Sr2PtCu in R3m
functional: r²SCAN+rVV10
energy of formation: -0.5 eV per atom

TaPd2 in Immm
functional: r²SCAN
energy of formation: -0.5 eV per atom